DFT results

DFT-PBE gives the (10-10) surface of HfW5N6 (P-31m) (13.0 Å film) a calculated band gap of 0.00 eV.
DFT (LDA) gives GeMoSi5W2 (010) (Fmm2) (film thickness 20.4 Å) a surface energy of 2.67 J/m².
DFT-PBEsol predicts that AsNbS4 (Cm) has a density of states within about 0.2 eV of the Fermi level of 0.179 states/eV per atom.
rSCAN predicts that Ge substituting for As in GaAlAsSb (R3m) (under +0.8% of biaxial strain in the (0001) plane (on the ordered crystal's own axes), 1 in 7) (remark: doubtful: it includes the strain energy of another functional's geometry) has a substitution energy of 1.37 eV.
DFT-r2SCAN gives AlCoRhTi (110) (P4mm) (film thickness 4.2 Å) (remark: doubtful: it includes the strain energy of another functional's geometry) a surface energy of 1.90 J/m².
r2SCAN+rVV10 predicts that a two-dimensional (2D) nanosheet of C2MnO6 (P21/c) (1 monolayer) has an ionization energy of 8.88 eV.
revPBE predicts that ordered PdGe0.5Si0.5 (100) (Pmn21) (film thickness 5.2 Å) has a work function of 4.31 eV.
WC predicts that a neutral cobalt vacancy (next to 6 Co, 1 Ge and 6 Si) in ordered CoGe0.25Si0.75 (R3) (32 atoms per supercell) has a calculated gap between filled and empty levels of 0.000 eV.